{"formula": "reaction Ru(dmbd)(CO)3* → Ru(dmbd)(CO)2* + CO* on Ru(0001)", "case": "dmbd: 2,3-dimethylbutadiene", "xc": "rev-vdW-DF2", "Ru-C distance in the transition state (breaking bond) [Å]": 2.49, "magnitude of the transition state's imaginary frequency (rigid slab) [cm-1]": 70, "net Bader charge on the adsorbate in the transition state [e]": -1.17, "zero-point correction to the forward barrier [eV]": 0.03}